Computed values

According to r²SCAN+rVV10, the (100) surface plane of tetragonal AgCd₂AlO₄ (space group I4̄2m) (10.1 Å film) has an electron affinity of 5.98 eV. According to PBEsol, a La-for-Ca substitution (La_Ca) in tetragonal Cs₂Ca₂PAs (space group P4mm) (1 in 8) has a substitution energy E_sub of 0.75 eV. According to r2SCAN, the (101) surface plane of tetragonal CaY₄Pt₅ (space group P4/mmm) (6.8 Å film) has a nearest-neighbor distance averaged over all atoms of 2.786 Å, an extent of the slab's atomic coordinates along the surface normal of 5.466 Å and a separation of the closest pair of atoms of 2.713 Å. At the LAK level, a neutral Ge vacancy (site 2 of 5) in Ge5Si (space group P21) (24-atom cell) shows a calculated energy separation between the highest filled and lowest empty states of 0.000 eV. At the MS-PBEl level, the (100) surface plane of tetragonal Fr₂PtH₂ (space group I4/mmm) (4.4 Å film) (remark: doubtful: it includes the strain energy of another functional's geometry) shows a surface energy of 0.20 J/m². According to PET-OMAD-S (machine-learned potential), Mg3ZrAu2 (space group Pmc21) (remark: doubtful: it relaxed to a cell whose proportions differ from the given one's by over 8%) has a mean atomic volume of 19.2 Å^3/atom. At the LDA level, a Pb-for-Se substitution (Pb_Se) (site 2 of 2) in orthorhombic SeO₂ (space group Pmc2₁) (6.25% Pb) shows a calculated energy separation between the highest filled and lowest empty states of 1.498 eV. At the PBEsol level, the (010) surface plane of monoclinic Al₄PAsSb₂ (space group Cm) (6.2 Å film) shows a valence band maximum below the vacuum level of 5.21 eV. According to LDA, cubic Zn₄STe₃ (space group P4̄3m) (remark: doubtful: it includes the strain energy of another functional's geometry) has a formation enthalpy of -0.45 eV per atom. According to LDA, a (001) thin film of Ta₂Rh₂In (about 8 Å thick (on the ordered crystal's own axes), with Mo for the outermost Ta) has a vacuum work function of 4.00 eV. According to r2SCAN, a neutral Cr vacancy defect (Vac_Cr) (site 2 of 2) in trigonal MoCrC₂ (space group P3̄m1) (32-atom cell) has an average outward movement of the atoms coordinating the defect site of 0.128 Å and a largest atomic shift in the host crystal of 0.130 Å. At the r2SCAN level, neutral interstitial Au (Auᵢ) in tetragonal LaAu₄Ga₃ (space group P4/mmm) (32-atom cell, from the pure elements) shows a ΔEf of 0.21 eV. At the PBEsol level, a Hg-for-Ga substitution (Hg_Ga) in cubic MnFeNiGa (space group F4̄3m) (1 in 8) (remark: doubtful) shows a mean density of states in a window of roughly ±0.4 eV centred on EF of 0.788 states/eV per atom, a spin polarization ratio near the Fermi energy of 50.32 % and a net spin magnetic moment per cell of 31.36 μ_B. According to r²SCAN+rVV10, a Cr-for-Al substitution (Cr_Al) in rhombohedral Ti₃AlC (space group R3̄m) (1 in 7) (remark: doubtful: it includes the strain energy of another functional's geometry) has a substitution energy E_sub of 2.24 eV. At the HSE06 level, an Ir-for-vanadium substitution (Ir_V) in palmierite-type Ba₃V₂O₈ (1 in 8) (remark: doubtful) shows a calculated maximum bandgap in the neighbourhood of the Fermi energy of 2.959 eV. Experiment gives undoped Ba3V2O8 (rhombohedral, R-3m) an optical gap of 4.0 eV (fundamental absorption boundary, optical absorption). According to r2SCAN, the (010) surface plane of orthorhombic Mo₂Co₃Si₄ (space group Imm2) (11.6 Å film) has a vacuum work function of 4.63 eV. According to PBEsol, the (112̄0) surface plane of rhombohedral Co₄PtNi₃ (space group R3m) (5.1 Å film) has a nearest-neighbor distance averaged over all atoms of 2.358 Å, an extent of the slab's atomic coordinates along the surface normal of 4.161 Å and a separation of the closest pair of atoms of 2.317 Å. At the r2SCAN level, a Si-for-Ge substitution (Si_Ge) in orthorhombic Sc₅Ge₂Te₂ (space group Cmce) (1 in 8) shows a substitution energy E_sub of 0.17 eV. At the r2SCAN level, monoclinic Ta₃Ir₂PdGaAlIn (space group Pm) shows a mean density of states in a window of roughly ±0.4 eV centred on EF of 0.455 states/eV per atom and an energy relative to the composition-weighted average of Ta₃Ir₂PdGaAl₂ and Ta₃Ir₂PdGaIn₂ in their Amm2 forms of 5.179 meV/atom. At the r²SCAN-L level, tetragonal YAg₈ (space group I4/mmm) shows a mean density of states in a window of roughly ±0.2 eV centred on EF of 0.422 states/eV per atom. At the PET-OMat-S (machine-learned potential) level, the (100) surface plane of tetragonal ScCoNiGe₂ (space group I4̄m2) (7.6 Å film) shows a surface energy of 1.46 J/m². According to LDA, the (010) surface plane of monoclinic SrSO₃ (space group P2₁/m) (7.9 Å film) has a calculated bandgap of 3.78 eV. At the SCAN level, an As-for-P substitution (As_P) in a sheet of GeP (1 in 18) (remark: doubtful: it includes the strain energy of another functional's geometry) shows a substitution energy E_sub of -0.04 eV. According to PBE0, a Cu-for-Ti substitution (Cu_Ti) in karrooite (MgTi₂O₅) (space group Cmcm) (8.33% Cu) (remark: doubtful) has a calculated maximum bandgap in the neighbourhood of the Fermi energy of 2.384 eV. Measurements on undoped MgTi2O5 (pseudobrookite, Cmcm) find a band gap of 3.4 eV.